[rVV10] BiSb11Te12 (P-3m1), middle pair: energy change ΔE on forming the pair from isolated defects = -0.002 eV
[vdW-DF3-opt1] Ti4SiC2As(11-20) surface (P-6m2), t_film = 6.2 Å: work function Φ = 3.77 eV
[BEEF-vdW] KNaPdSe2(1 1 0) surface (Cmc21), t_film = 14.3 Å (remark: doubtful: the gap is so narrow that the bands may be crossed or inverted): theoretical direct gap E_g,dir = 0.053 eV
[r²SCAN-L] MgScPd4Ga2 (R-3m): DOS near E_F (about ±0.4 eV) = 0.447 states/eV per atom
[r²SCAN] ZrTiSiGe (Pm): formation energy from the elements = -0.78 eV per atom
[r²SCAN] Ca3LaPt2Si2 (Pm): aggregate compressional wave velocity V_P = 3.878 km/s, v_t (polycrystal) = 1.939 km/s, θ_D from the mean sound velocity = 222.2 K
[PBEsol+SOC] Tb2O3(0001) surface (P-3m1), t_film = 5.8 Å: DOS near E_F (about ±0.2 eV) = 2.724 states/eV per atom, largest on-site spin moment = 5.738 Bohr magnetons, largest orbital moment magnitude on any atom = 1.577 Bohr magnetons
[GGA-PBEsol] CoRuP2 (P21/m), (001) surface, 5.8 Å film: specific surface energy = 1.94 J m-2